CrB-type vanadium monoboride, face: (1 1 1), rich: B by r²SCAN => surface energy of the lowest termination of (111) at the B-rich limit 3.50 J/m², work function of the lowest termination of (111) at the B-rich limit 4.65 eV